HISS predicts that an O vacancy with extra N near the Si(001)/SiO2 interface, model 3 (0.4 Å into the amorphous SiO2 from interface 1) (remark: one site in one model; the defect moves or rebonds away from this site; not checked against measurements) has an energy change on passivation, with atoms exchanged with N2 molecules and the Fermi level at the centre of the silicon band gap (negative if energy is released) of -1.83 eV and an energy of the passivation reaction consuming NH3 and liberating 3/2 H2, for a Fermi level in the middle of the Si gap (negative values exothermic) of -0.61 eV.
HSE06 gives an O vacancy with added N near the interface of amorphous Al2O3 on amorphous In3GaZn2O8 (2.6 Å into the amorphous In3GaZn2O8 from interface 1) (remark: one site in one model; the defect moves or rebonds away from this site; a lower structure may be missing; includes a wider rearrangement of the stack; an unsure charge correction; not checked against measurements) a DFT reaction energy of passivation against N2 molecules, E_F at mid-gap in amorphous In3GaZn2O8 (negative values exothermic) of -0.32 eV and a passivation reaction energy at the midgap Fermi level of amorphous In3GaZn2O8, NH3 consumed and 3/2 H2 formed (negative if exothermic) of 0.79 eV.